Simulation summary

uncovered (110) face of molybdenum, surface Mo atom (bonded to 10 Mo, and to Ti of the adsorbate; level with the adsorbate-free surface's top heavy atom; one of 2 alike) beside the adsorbed product of the step Ti(NMe2)3* → Ti(NMe2)2* + NMe2* (earlier: Ti(NMe2)4 dissociates at its bond to NMe2), surface coverage 0.89 nm⁻² | r2SCAN+rVV10 (remark: the product may have lower forms) | shortest Mo–Mo bond length: 2.67 angstrom | maximum Mo–Mo bond length: 3.18 angstrom | distance from surface Mo to the bonded Ti atom of the adsorbate: 2.65 angstrom